Calculated properties

ZrTiPt₂Pd₄ [P4/mmm] | EAM (force field) | excess enthalpy over a mechanical mixture of P4/mmm ZrPtPd₂ and P4/mmm TiPtPd₂ -10.14 meV/atom
ZrTi₃Pt₄Pd₈ [I4/mmm] | r2SCAN | excess enthalpy over a mechanical mixture of P4/mmm ZrPtPd₂ and P4/mmm TiPtPd₂ 3.874 meV/atom
Zr₃TiPt₄Pd₈ [I4/mmm] | r2SCAN+SOC | excess enthalpy over a mechanical mixture of P4/mmm ZrPtPd₂ and P4/mmm TiPtPd₂ 3.213 meV/atom